Simulation summary

r2SCAN+rVV10 with HSE06 band edges predicts that Fm-3m Au(100) on R-3m NaInSe2(10-14) (remark: this method failed a lab check: a barrier's change between two metals on one substrate) has an n-type SBH of 0.321 eV and a p-type SBH of 1.46 eV. r2SCAN+rVV10 predicts that rock-salt HoAs(100) deposited on cubic ZnS(110) (remark: this method failed a lab check: work of separation) has an interfacial work of separation of 0.539 J/m². r2SCAN+rVV10 predicts that fcc Cu(100) deposited on rock-salt HoN(100) has a d_min (film–substrate) of 2.04 Å and an interfacial dipole of 1.65 eV. DFT (r2SCAN) gives PrRu2Si2 (I4/mmm) an E_form of -0.9 eV/atom. r2SCAN+rVV10 predicts that cubic ZnSe(100) deposited on cubic ZrOS(100), coincidence cell 2 has an interfacial work of separation of 2.06 J/m², a d_min (film–substrate) of 2.35 Å and an interfacial dipole of 0.850 eV. r2SCAN with HSE06 band edges predicts that Os on CdS(10-10) (remark: this method failed a lab check: a barrier's change between two contacts on one III–V crystal; this method failed a lab check: a barrier's change between two nitrides or other such compounds on Si or Ge) has an n-type SBH of 0.00198 eV and a p-type SBH of 2.16 eV. As measured, Os on CdS has a Schottky barrier for electrons of 0.53 eV (300 K, n-type; average where reported values spread). r2SCAN+rVV10 with HSE06 band edges predicts that monolayer ZrS₃ stacked on monolayer MoS₂ (remark: this method failed a lab check: barrier for holes) has a valence-band edge of the bottom layer above that of the top layer of 0.375 eV. r2SCAN+rVV10 predicts that orthorhombic NiSi(001) deposited on cubic BaSe(100) has a d_min (film–substrate) of 2.44 Å and an interfacial dipole of 2.05 eV. r2SCAN+rVV10 predicts that orthorhombic Ca₃GeO(110) deposited on trigonal La₂O₃(0001) has an interfacial work of separation of 1.41 J/m², a d_min (film–substrate) of 2.19 Å and an interfacial dipole of 1.43 eV. r2SCAN+rVV10 with HSE06 band edges gives rhombohedral Sb₂Te₃(0001) with an orthorhombic Ag₅SbS₄(010) overlayer, coincidence cell 2 a valence-band edge of the film above that of the substrate of -1.30 eV and a conduction-band edge of the film above that of the substrate of -0.0350 eV. r2SCAN+rVV10 predicts that trigonal BaMg₂Sb₂(0001) deposited on hexagonal BN(0001) has an interfacial work of separation of 0.308 J/m², a d_min (film–substrate) of 3.10 Å and an interfacial dipole of 0.877 eV. r2SCAN+rVV10 with HSE06 band edges predicts that orthorhombic TiP₂S₆(100) with an orthorhombic BaI₂(100) overlayer has a valence-band edge of the film above that of the substrate of -0.180 eV and a conduction-band edge of the film above that of the substrate of 1.39 eV. r2SCAN+rVV10 predicts that Fm-3m MgO(100) on I4/mcm SrS2(112) has an interfacial work of separation of 0.658 J/m², a d_min (film–substrate) of 2.54 Å and an interfacial dipole of -0.581 eV. r2SCAN+rVV10 gives I4/mcm Hf2Si(101) on C2/m Sr2Ru3O10(100) an interfacial work of separation of 5.52 J/m², a d_min (film–substrate) of 1.75 Å and a work function difference (film minus the substrate) of -0.653 eV. r2SCAN+rVV10 gives rhombohedral CuFeO₂(01-12) deposited on tetragonal SrHCl(001) an interfacial work of separation of 0.374 J/m², a d_min (film–substrate) of 2.71 Å and an interfacial dipole of 0.124 eV. r2SCAN+rVV10 gives Mo(110) deposited on Mo₂C(110) an interfacial work of separation of 4.59 J/m², a work of adhesion (capped at twice the metal surface energy) of 4.59 J/m², a contact angle of 68.8 degrees and an interface distance d_int of 1.93 Å. r2SCAN+rVV10 gives Cmcm HfSi2(021) on Fddd TiSi2(001), fit 4 an interfacial work of separation of 2.57 J/m², a d_min (film–substrate) of 2.32 Å and a work function difference (film minus the substrate) of 1.19 eV. r2SCAN+rVV10 with HSE06 band edges gives a MAX-phase Ti₂AlN(0001) contact to cubic SiGe(110) (remark: this method failed a lab check: a barrier's change between two metals on one substrate) an n-type SBH of 0.647 eV and a p-type SBH of 0.361 eV. DFT (r2SCAN) predicts that InAlAs₂(001) contacted by Pd₂Si has an interfacial energy of 0.997 J/m². r2SCAN+rVV10 predicts that Cmcm LaRh(010) on F-43m BN(110), fit 2 has a d_min (film–substrate) of 2.17 Å and an interfacial dipole of -1.61 eV. r2SCAN+rVV10 with HSE06 band edges predicts that cubic Mg₂Ge(111) with a trigonal BaMg₂P₂(0001) overlayer has a valence-band edge of the film above that of the substrate of -1.32 eV and a conduction-band edge of the film above that of the substrate of 0.0147 eV. r2SCAN+rVV10 gives monoclinic ZnAs₂(100) deposited on chalcopyrite MgGeP₂(100) an interfacial work of separation of 0.781 J/m², a d_min (film–substrate) of 2.29 Å and an interfacial dipole of -0.597 eV. r2SCAN+rVV10 gives trigonal Se(10-10) deposited on loellingite FeAs₂(010) an interfacial work of separation of 0.792 J/m², a d_min (film–substrate) of 2.30 Å and an interfacial dipole of -0.271 eV. r2SCAN+rVV10 predicts that P6/mmm TiB2(10-12) on Immm Na2PtO2(010), fit 3 has a d_min (film–substrate) of 1.95 Å and an interfacial dipole of 0.931 eV.